Computed values

At the RPBE//rev-vdW-DF2 level, Rh2O3 in Pbcn, #60 (remark: not checked against measurements) shows a Δ_fG at T = 200 °C, harmonic, referenced to Rh(s) + O2(g) at p(O2) = 1 bar of -0.188 eV per atom, a Δ_fG at T = 300 °C, harmonic, referenced to Rh(s) + O2(g) at p(O2) = 1 bar of -0.128 eV per atom and a Δ_fG at T = 400 °C, harmonic, referenced to Rh(s) + O2(g) at p(O2) = 1 bar of -0.069 eV per atom. At the HSE06 on r²SCAN geometries level, an O atom (bonded to 2 In and 1 Ga; 3.09 Å from the defect) at an O vacancy (charge 0; the missing O was bonded to 1 In and 2 Ga; nearest metals Ga at 1.4 Å, Ga at 1.5 Å, In at 2.3 Å, In at 3.3 Å and In at 3.7 Å) in a-InGaZnO4 obtained at a quenching rate of 270 K ps⁻¹ (remark: such values missed their lab check; a learned potential made the glass; includes a lasting rearrangement of the glass) shows a ¹⁷O NMR quadrupolar coupling parameter C_Q of 5.57 MHz. According to harmonic transition-state theory on optB88-vdW//rev-vdW-DF2, the surface reaction between RhCl(PF3)2* and Zn(C2H5)* giving Rh(PF3)2* and Zn(C2H5)Cl* on rhodium (111) (remark: the same calculation in rev-vdW-DF2 missed its lab check on barriers; only an estimate, as no saddle converged; a reactant or product has no intact minimum) has a log10 of the forward rate constant in site⁻¹ s⁻¹ at 200 °C and unit coverages of 7.2, a log10 of the forward rate constant in site⁻¹ s⁻¹ at 300 °C and unit coverages of 8.2 and a log10 of the forward rate constant in site⁻¹ s⁻¹ at 400 °C and unit coverages of 8.9. At the B2GP-PLYP-D3(BJ)//ωB97X-D3(BJ) level, the gas-phase dissociation BMe(OH) → BMe + OH (remark: not checked against measurements) shows a bond dissociation energy (BDE) at 0 K of 5.24 eV. At the PBEsol level, the Σ33 (225)[1-10] symmetric tilt grain boundary in rock-salt MgO (remark: not checked against measurements) shows a grain boundary energy of 2.448 J m⁻². According to r²SCAN+rVV10, pseudomorphic Ni on Al(111) (3 monolayers) has a WF of 4.24 eV, a minimum first-layer–substrate Al distance of 2.42 Å, an abs(μ_spin) per atom (Hirshfeld, top layer) of 0.91 μB and a surface d-band center vs. E_F, top layer of -1.52 eV. According to transition-state theory on RPBE//r²SCAN+rVV10, the reaction O-SiH(NMe2)2* → O-SiH2(NMe2)* + MeN=CH2 (β-hydride elimination; following O-H* + SiH(NMe2)3 → O-SiH(NMe2)2* + HNMe2; the grafted Si is bonded to one O of the surface) on a-SiO2 surface, OH coverage 4.1 nm⁻² (1.45 nm² cell) (remark: not checked against measurements; one patch of a glass that a learned potential made) has a log₁₀ of the first-order rate constant for barrier crossing at 100 °C, in s⁻¹ of -28.0, a log₁₀ of the first-order rate constant for barrier crossing at 200 °C, in s⁻¹ of -19.6, a log₁₀ of the first-order rate constant for barrier crossing at 300 °C, in s⁻¹ of -14.1 and a log₁₀ of the first-order rate constant for barrier crossing at 400 °C, in s⁻¹ of -10.2. According to r²SCAN+rVV10, the reaction SiH3Cl(g) → SiH3* + Cl* (dissociative adsorption) at two bonded surface atoms (bare Si and bare Si) on otherwise H-covered Si(110) (1.25 nm² cell) has a ΔZPE‡ (transition state minus adsorbed state) of -0.01 eV, a ZPE correction to the transition state energy, referenced to the separated reactants of 0.02 eV, a ZPE(adsorbed state before reaction) − ZPE(separated reactants) of 0.03 eV and a zero-point vibrational energy (ZPVE) correction to the reaction energy of the product relative to the separated reactants of 0.04 eV. At the transition-state theory on rev-vdW-DF2//r²SCAN+rVV10 level, the reaction Ru(EtCp)2 → C14H17Ru* + H* (by C-H scission; Ru(EtCp)2 = bis(ethylcyclopentadienyl)ruthenium) at a full inhibitor layer of bis(dimethylamino)dimethylsilane (bound by SiMe2(NMe2)2 → SiC6H17N2* + ½ H2; 0.7 per nm²) on clean (0001) facet of Co (1.47 nm² cell, gas at 10 Pa) (remark: not checked against measurements; no path to this product was searched; the inhibitors move aside, over an unknown barrier; with estimated vibrations) shows a log10 of the rate constant of the reverse reaction in s⁻¹ at 250 °C of -0.5. According to r²SCAN+rVV10, a full inhibitor layer of trimethylamine (bound by NMe3 → C3H8N* + ½ H2) on clean (110) facet of Mo (1.54 nm² cell, 3.3 molecules per nm²) (remark: its electronic state is in doubt) has a largest pinhole diameter after desorption of the least strongly bound molecule of 3.2 Å, a van der Waals surface coverage of 0.81, a largest opening diameter of 2.5 Å and a mean z_top of the molecules above the surface of 4.1 Å. According to r²SCAN ΔSCF on r²SCAN+rVV10 geometries, a Cl atom (bonded to Hf; accepting 3 H bonds from O) of intact adsorbed HfCp2Cl2 on amorphous Al2O3 with 7.2 OH per nm² (coverage 0.90 per nm²) (remark: its lab check passed, but had no case like this; one small patch, and a learned potential made the glass; the surface is metastable, as it has a lower form) has a Cl 2p3/2 core-electron binding energy (CEBE) from the adsorbate-free substrate's vacuum level on a scale anchored to one measured line of 203.42 eV. At the r²SCAN+rVV10 level, the reaction Ru(EtCp)2 → C14H17Ru* + H* (by C-H scission; Ru(EtCp)2 = bis(ethylcyclopentadienyl)ruthenium) at a full inhibitor layer of butanal (bound by butanal → C4H7O* + ½ H2; 3.8 per nm²), less one molecule per cell, on bare Ru(0001) (1.57 nm² cell) (remark: the inhibitors move aside, over an unknown barrier) shows a q_Bader of the reacting C atom at the transition state of -0.30 e and a q_Bader of the reacting H atom at the transition state of -0.02 e. According to HSE06 on r²SCAN geometries, an O atom (neighbours Ga at 1.85 Å (which has 4 O), In at 2.03 Å (4 O), In at 2.13 Å (5 O); 5.2 Å from the defect) at an O vacancy holding one H (charge 0; as H on metal; the missing O was bonded to 1 In and 2 Ga; nearest metals Ga at 1.9 Å, In at 2.1 Å, Ga at 2.6 Å, Zn at 2.7 Å and In at 3.3 Å) in a-In–Ga–Zn–O with cation ratio In:Ga:Zn = 1:2:1 (remark: a learned potential made the glass; this form is never the stable one in HSE06) has a local s spin magnetization inside the PAW sphere of 0.003 electrons and an atomic p spin population (PAW sphere) of 0.037 electrons. According to r²SCAN with HSE06 band edges, F on the As site in cubic BAs (with the pure elements as reservoirs) (remark: not checked against measurements) has a formation energy (E_F = E_g/2) of 1.38 eV and a thermodynamically stable charge state at E_F = E_VBM + E_g/2 of 0.00 e. According to PBEsol on r²SCAN+rVV10 geometries, a T-phase (P42/nmc) HfO2 (112) film with 8 layers of metal ions and vacuum on both sides (indexed on a 3.6 × 3.6 × 5.2 Å cell, with 1 × (3 O replaced by 2 N) on each face per 36 Å² cell) (remark: not checked against measurements) has a bulk energy of the parent phase with respect to monoclinic P21/c bulk of 134.8 meV per cation. At the transition-state theory on ωB97M(2)//PBE0-D3(BJ) level, the gas-phase reaction WO2HF → WO2 + HF (remark: not checked against measurements; the saddle lies below the separated products; the program warned about an electronic state) shows a common logarithm of the unimolecular rate coefficient in the high-pressure limit (s⁻¹), 200 °C of -23.9, a common logarithm of the unimolecular rate coefficient in the high-pressure limit (s⁻¹), 300 °C of -16.8 and a common logarithm of the unimolecular rate coefficient in the high-pressure limit (s⁻¹), 400 °C of -11.8.